Simulation summary

Calculations on Sb$_4$SSe$_2$Te$_3$ (space group Cm) with PBE+D3(BJ) yield a lattice constant a of 19.39 Å, a lattice constant b of 4.122 Å, a lattice constant c of 7.142 Å, a density of 6.215 g/cm³, a mean distance to the nearest neighbour of 2.901 Å and a β of the conventional cell of 97.21 °.